{"compound": "Ga grain boundary diffusion along the Σ9 (221)[1-10] symmetric tilt boundary in fcc Au", "method": "r2SCAN", "remark": "this method missed its lab check", "Em of the Ga–vacancy complex on Au sites, ∥ [1-10] [eV]": 0.25, "Em of the Ga–vacancy complex on Au sites, ∥ [11-4] [eV]": 0.42, "energy barrier for Ga interstitial or interstitialcy migration along [1-10] [eV]": 0.37, "energy barrier for Ga interstitial or interstitialcy migration along [11-4] [eV]": 0.92}